Computed values

At the HSE06 on r²SCAN geometries level, an O atom (bonded to 1 In and 2 Ga; 3.94 Å from the defect) at interstitial H (charge -1; as H on metal; nearest metals In at 1.9 Å, In at 2.0 Å, Ga at 3.2 Å, Ga at 3.2 Å and In at 3.5 Å) in amorphous In-Ga oxide (In:Ga = 1:2) (remark: such values missed their lab check; a learned potential made the glass; usually not the lowest form at this charge; includes a lasting rearrangement of the glass) shows a ¹⁷O QCC (C_Q) of 5.28 MHz. According to r2SCAN meta-GGA, an O atom (bonded to 3 In; 3.16 Å from the defect) at an O vacancy (charge 0; the missing O was bonded to 3 In; nearest metals In at 1.6 Å, In at 1.7 Å, In at 2.0 Å and In at 3.8 Å) in amorphous InZnO_x (In/Zn = 5/1) (remark: such values missed their lab check; a learned potential made the glass) has a ¹⁷O QCC (C_Q) of 5.85 MHz and an electric field gradient asymmetry parameter of 0.41. At the LAK on r²SCAN geometries level, an O atom (of a hydroxyl; neighbours Ga at 1.87 Å (which has 4 O), Ga at 1.89 Å (5 O); H at 1.016 Å; 1.02 Å from the defect) at interstitial H (charge +1; as a hydroxyl; nearest metals Ga at 2.3 Å, Ga at 2.6 Å, In at 2.7 Å, Ga at 2.8 Å and In at 3.0 Å) in non-crystalline In–Ga–Zn oxide with [In]:[Ga]:[Zn] = 1:2:1 (remark: such values missed their lab check; a learned potential made the glass) shows a ¹⁷O QCC (C_Q) of 6.17 MHz and an electric field gradient asymmetry parameter of 0.67. At the HSE06 on r²SCAN geometries level, an O atom (bonded to 1 In and 3 Zn; 2.52 Å from the defect) at an O vacancy holding one H (charge -1; as H on metal; the missing O was bonded to 2 In and 2 Zn; nearest metals Zn at 2.1 Å, In at 2.2 Å, In at 2.3 Å, Zn at 2.8 Å and Zn at 3.0 Å) in amorphous InZnO_x (In/Zn = 1/3) (remark: such values missed their lab check; a learned potential made the glass; it may ionize in a larger cell; metals trap two of the electrons, and in HSE06 such forms are almost never as stable as charge +1) shows a ¹⁷O QCC (C_Q) of 2.31 MHz. According to r2SCAN meta-GGA, an O atom (bonded to 2 In and 1 Ga; 3.73 Å from the defect) at two interstitial H from a split H2 (charge 0; as one H on metal and a hydroxyl; the metals nearest to either H are In at 1.9 Å, In at 2.4 Å, Ga at 2.4 Å, In at 2.5 Å and In at 2.9 Å) in amorphous In-Ga oxide (In:Ga = 3:1) (remark: such values missed their lab check; a learned potential made the glass) has a ¹⁷O QCC (C_Q) of 4.47 MHz and an electric field gradient asymmetry parameter of 0.34. According to LAK on r²SCAN geometries, an O atom (bonded to 2 In and 1 Ga; 3.99 Å from the defect) at interstitial H (charge +1; as a hydroxyl; nearest metals In at 2.5 Å, Ga at 2.5 Å, Ga at 2.7 Å, Ga at 3.1 Å and Ga at 3.1 Å) in amorphous InGaO_x (In/Ga = 1/1) (remark: such values missed their lab check; a learned potential made the glass; includes a lasting rearrangement of the glass) has a ¹⁷O QCC (C_Q) of 5.24 MHz. At the LAK on r²SCAN geometries level, an O atom (bonded to 1 Ga and 3 Zn; 3.33 Å from the defect) at an O vacancy with one H 2.5 Å away (charge -1; as H on metal; the missing O was bonded to 2 Ga and 1 Zn; the metals nearest to the vacant site are Ga at 1.4 Å, Zn at 1.6 Å, Ga at 2.9 Å, Ga at 3.4 Å and Zn at 3.4 Å) in non-crystalline In–Ga–Zn oxide with [In]:[Ga]:[Zn] = 2:3:1 (remark: such values missed their lab check; a learned potential made the glass; metals trap two of the electrons, and in HSE06 such forms are almost never as stable as charge +1) shows a ¹⁷O QCC (C_Q) of 2.06 MHz. According to r2SCAN meta-GGA, an O atom (bonded to 1 In and 2 Ga at 1.83 to 2.15 Å) (the lower in coupling of 2 such) in amorphous InGaO_x (In/Ga = 2/1) (defect-free, quenched sample 7) (remark: such values missed their lab check; a learned potential made the glass) has a ¹⁷O QCC (C_Q) of -3.58 MHz and an electric field gradient asymmetry parameter of 0.69. According to HSE06 on r²SCAN geometries, an O atom (bonded to 3 Ga at 1.84 to 1.89 Å) in amorphous GaZnO_x (Ga/Zn = 1/1) (defect-free, quenched sample 6) (remark: such values missed their lab check; a learned potential made the glass) has a ¹⁷O QCC (C_Q) of 6.07 MHz. According to LAK on r²SCAN geometries, an O atom (bonded to 4 Ga; to 3 Ga without the defect; 2.56 Å from the defect) at interstitial H (charge -1; as H on metal; nearest metals Zn at 1.7 Å, Ga at 1.7 Å, Zn at 2.8 Å, Ga at 3.1 Å and Ga at 3.1 Å) in amorphous GaZnO_x (Ga/Zn = 5/1) (remark: such values missed their lab check; a learned potential made the glass; usually not the lowest form at this charge; the sign means little, as η is near 1) has a ¹⁷O QCC (C_Q) of -1.61 MHz. According to r2SCAN meta-GGA, an O atom (bonded to 3 Ga; to 4 Ga without the defect; 3.81 Å from the defect) at an O vacancy holding two H (charge 0; as two H on metals; the missing O was bonded to 2 Ga and 1 Zn; nearest metals Ga at 1.8 Å, Ga at 2.4 Å, Zn at 2.6 Å, Ga at 3.0 Å and Ga at 3.6 Å) in non-crystalline In–Ga–Zn oxide with [In]:[Ga]:[Zn] = 1:4:1 (remark: such values missed their lab check; a learned potential made the glass; includes a lasting rearrangement of the glass) has a ¹⁷O QCC (C_Q) of 5.32 MHz and an electric field gradient asymmetry parameter of 0.21. At the LAK on r²SCAN geometries level, an O atom (bonded to 1 In and 2 Ga; 2.43 Å from the defect) at an O vacancy (charge +2; the missing O was bonded to 1 In, 1 Ga and 1 Zn; nearest metals In at 2.1 Å, Ga at 2.1 Å, Zn at 2.4 Å, In at 3.2 Å and Ga at 3.3 Å) in non-crystalline In–Ga–Zn oxide with [In]:[Ga]:[Zn] = 3:1:1 (remark: such values missed their lab check; a learned potential made the glass) shows a ¹⁷O QCC (C_Q) of 5.19 MHz. According to r2SCAN meta-GGA, an O atom (bonded to 1 In, 1 Ga and 2 Zn; 2.98 Å from the defect) at an O vacancy with one H 2.6 Å away (charge -1; as H on metal; the missing O was bonded to 3 In and 1 Zn; the metals nearest to the vacant site are In at 1.8 Å, Zn at 2.3 Å, In at 2.3 Å, In at 2.6 Å and Zn at 2.8 Å) in non-crystalline In–Ga–Zn oxide with [In]:[Ga]:[Zn] = 2:1:3 (remark: such values missed their lab check; a learned potential made the glass; it may ionize in a larger cell; metals trap two of the electrons, and in HSE06 such forms are almost never as stable as charge +1; the sign means little, as η is near 1) has a ¹⁷O QCC (C_Q) of -2.16 MHz and an electric field gradient asymmetry parameter of 0.97. According to HSE06 on r²SCAN geometries, an O atom (bonded to 1 In, 1 Ga and 2 Zn at 1.88 to 2.35 Å) in non-crystalline In–Ga–Zn oxide with [In]:[Ga]:[Zn] = 1:1:4 (defect-free, quenched sample 6) (remark: such values missed their lab check; a learned potential made the glass; the sign means little, as η is near 1) has a ¹⁷O QCC (C_Q) of -3.10 MHz. At the HSE06 on r²SCAN geometries level, an O atom (bonded to 2 In and 2 Zn; 2.82 Å from the defect) at an O vacancy holding one H (charge -1; as H on metal; the missing O was bonded to 3 In; nearest metals In at 2.1 Å, In at 2.2 Å, In at 2.3 Å, Zn at 3.1 Å and Zn at 3.2 Å) in amorphous In-Zn oxide (In:Zn = 1:1) (remark: such values missed their lab check; a learned potential made the glass; it may ionize in a larger cell; metals trap two of the electrons, and in HSE06 such forms are almost never as stable as charge +1) shows a ¹⁷O QCC (C_Q) of 2.15 MHz. According to HSE06 on r²SCAN geometries, an O atom (bonded to 3 In and 1 Zn; 3.39 Å from the defect) at an O vacancy with two H 4.1 and 4.2 Å away (charge 0; as two H on metals; the missing O was bonded to 4 In; the metals nearest to the vacant site are In at 2.3 Å, In at 2.6 Å, In at 2.6 Å, In at 2.8 Å and Zn at 3.0 Å) in amorphous InZnO_x (In/Zn = 1/2) (remark: such values missed their lab check; a learned potential made the glass) has a ¹⁷O QCC (C_Q) of 2.47 MHz. According to r2SCAN meta-GGA, an O atom (bonded to 3 In and 1 Ga; 2.80 Å from the defect) at an O vacancy holding one H (charge +1; as H on metal; the missing O was bonded to 1 Ga and 3 Zn; nearest metals Ga at 1.8 Å, Zn at 2.1 Å, Zn at 2.4 Å, Zn at 2.5 Å and In at 3.2 Å) in non-crystalline In–Ga–Zn oxide with [In]:[Ga]:[Zn] = 3:2:1 (remark: such values missed their lab check; a learned potential made the glass) has a ¹⁷O QCC (C_Q) of 2.75 MHz and an electric field gradient asymmetry parameter of 0.43. At the HSE06 on r²SCAN geometries level, an O atom (bonded to 2 In, 1 Ga and 1 Zn; 3.36 Å from the defect) at an O vacancy holding one H (charge +1; as H on metal; the missing O was bonded to 2 In, 1 Ga and 1 Zn; nearest metals Ga at 1.9 Å, In at 2.3 Å, Zn at 2.5 Å, In at 2.7 Å and In at 3.9 Å) in non-crystalline In–Ga–Zn oxide with [In]:[Ga]:[Zn] = 4:1:1 (remark: such values missed their lab check; a learned potential made the glass; the sign means little, as η is near 1) shows a ¹⁷O QCC (C_Q) of -1.67 MHz. According to HSE06 on r²SCAN geometries, an O atom (bonded to 4 Zn; 3.34 Å from the defect) at an O vacancy holding two H (charge 0; as two H on metals; the missing O was bonded to 1 Ga and 3 Zn; nearest metals Zn at 1.6 Å, Ga at 2.0 Å, Zn at 2.2 Å, Zn at 2.3 Å and Ga at 3.3 Å) in amorphous GaZnO_x (Ga/Zn = 1/5) (remark: such values missed their lab check; a learned potential made the glass) has a ¹⁷O QCC (C_Q) of 2.18 MHz. At the HSE06 on r²SCAN geometries level, an O atom (bonded to 1 Ga and 2 Zn; 2.82 Å from the defect) at an O vacancy holding one H (charge +1; as H on metal; the missing O was bonded to 1 Ga and 3 Zn; nearest metals Ga at 1.8 Å, Zn at 2.0 Å, Zn at 2.3 Å, Zn at 3.1 Å and Ga at 3.4 Å) in amorphous GaZnO_x (Ga/Zn = 1/2) (remark: such values missed their lab check; a learned potential made the glass; includes a lasting rearrangement of the glass) shows a ¹⁷O QCC (C_Q) of 5.92 MHz. At the r2SCAN meta-GGA level, an O atom (bonded to 2 In, 1 Ga and 1 Zn; 2.68 Å from the defect) at an O vacancy holding two H (charge 0; as two H on metals; the missing O was bonded to 3 In and 1 Zn; nearest metals Zn at 2.3 Å, In at 2.3 Å, In at 2.4 Å, In at 2.5 Å and In at 3.0 Å) in non-crystalline In–Ga–Zn oxide with [In]:[Ga]:[Zn] = 1:3:6 (remark: such values missed their lab check; a learned potential made the glass) shows a ¹⁷O QCC (C_Q) of 2.79 MHz and an electric field gradient asymmetry parameter of 0.18. At the LAK on r²SCAN geometries level, an O atom (bonded to 2 In and 1 Zn; 3.08 Å from the defect) at an O vacancy holding two H (charge 0; as two H on metals; the missing O was bonded to 2 In and 1 Ga; nearest metals In at 1.8 Å, In at 2.1 Å, Ga at 2.9 Å, In at 3.2 Å and In at 3.5 Å) in non-crystalline In–Ga–Zn oxide with [In]:[Ga]:[Zn] = 10:1:1 (remark: such values missed their lab check; a learned potential made the glass) shows a ¹⁷O QCC (C_Q) of 3.98 MHz. At the LAK on r²SCAN geometries level, an O atom (bonded to 3 Ga; 2.36 Å from the defect) at an O vacancy (charge 0; the missing O was bonded to 4 Ga; nearest metals Ga at 1.5 Å, Ga at 2.0 Å, Ga at 2.3 Å, Ga at 2.4 Å and Ga at 3.3 Å) in amorphous InGaO_x (In/Ga = 1/5) (remark: such values missed their lab check; a learned potential made the glass) shows a ¹⁷O QCC (C_Q) of 5.78 MHz. At the LAK on r²SCAN geometries level, an O atom (bonded to 2 In and 2 Zn; 2.95 Å from the defect) at interstitial H (charge -1; as H on metal; nearest metals In at 1.8 Å, In at 1.9 Å, Zn at 2.7 Å, Zn at 3.4 Å and In at 3.4 Å) in non-crystalline In–Ga–Zn oxide with [In]:[Ga]:[Zn] = 5:1:3 (remark: such values missed their lab check; a learned potential made the glass; usually not the lowest form at this charge; includes a lasting rearrangement of the glass; the sign means little, as η is near 1) shows a ¹⁷O QCC (C_Q) of -1.68 MHz. At the r2SCAN meta-GGA level, an O atom (bonded to 2 Ga and 1 Zn; 2.66 Å from the defect) at an O vacancy (charge 0; the missing O was bonded to 2 Ga and 1 Zn; nearest metals Zn at 1.3 Å, Ga at 1.6 Å, Ga at 2.8 Å, Ga at 3.2 Å and Ga at 3.5 Å) in amorphous GaZnO_x (Ga/Zn = 2/1) (remark: such values missed their lab check; a learned potential made the glass; includes a lasting rearrangement of the glass) shows a ¹⁷O QCC (C_Q) of 4.10 MHz and an electric field gradient asymmetry parameter of 0.85. At the LAK on r²SCAN geometries level, an O atom (bonded to 2 In and 2 Zn; 2.91 Å from the defect) at an O vacancy (charge +2; the missing O was bonded to 3 In and 1 Zn; nearest metals In at 2.0 Å, Zn at 2.4 Å, In at 2.5 Å, In at 2.6 Å and Zn at 3.2 Å) in amorphous In-Zn oxide (In:Zn = 2:1) (remark: such values missed their lab check; a learned potential made the glass; the sign means little, as η is near 1) shows a ¹⁷O QCC (C_Q) of -1.90 MHz. At the HSE06 on r²SCAN geometries level, an O atom (bonded to 3 In; 2.95 Å from the defect) at interstitial H (charge -1; as H on metal; nearest metals Zn at 1.6 Å, In at 1.9 Å, Zn at 2.5 Å, Ga at 3.5 Å and Ga at 3.5 Å) in amorphous-phase InGaZnO4 (remark: such values missed their lab check; a learned potential made the glass; usually not the lowest form at this charge) shows a ¹⁷O QCC (C_Q) of 5.89 MHz. According to HSE06 on r²SCAN geometries, an O atom (bonded to 3 Ga; 2.80 Å from the defect) at interstitial H (charge -1; as H on metal; nearest metals Ga at 1.6 Å, Ga at 1.8 Å, Ga at 2.8 Å, Ga at 2.8 Å and Ga at 3.0 Å) in amorphous-phase Ga2O3 (remark: such values missed their lab check; a learned potential made the glass; usually not the lowest form at this charge; includes a lasting rearrangement of the glass) has a ¹⁷O QCC (C_Q) of 5.08 MHz. At the HSE06 on r²SCAN geometries level, an O atom (bonded to 1 In, 1 Ga and 1 Zn; 3.23 Å from the defect) at an O vacancy with one H 3.7 Å away (charge -1; as H on metal; the missing O was bonded to 1 In, 1 Ga and 2 Zn; the metals nearest to the vacant site are Zn at 1.6 Å, In at 2.0 Å, In at 2.2 Å, Zn at 2.3 Å and Ga at 3.0 Å) in non-crystalline In–Ga–Zn oxide with [In]:[Ga]:[Zn] = 4:2:3 (remark: such values missed their lab check; a learned potential made the glass; it may ionize in a larger cell; metals trap two of the electrons, and in HSE06 such forms are almost never as stable as charge +1) shows a ¹⁷O QCC (C_Q) of 6.06 MHz. At the LAK on r²SCAN geometries level, an O atom (bonded to 2 In and 1 Zn; to 2 In, 1 Ga and 1 Zn without the defect; 3.31 Å from the defect) at an O vacancy (charge 0; the missing O was bonded to 2 In, 1 Ga and 1 Zn; nearest metals Zn at 1.5 Å, Ga at 1.6 Å, In at 2.7 Å, In at 2.7 Å and Zn at 3.2 Å) in non-crystalline In–Ga–Zn oxide with [In]:[Ga]:[Zn] = 2:1:2 (remark: such values missed their lab check; a learned potential made the glass) shows a ¹⁷O QCC (C_Q) of -3.35 MHz.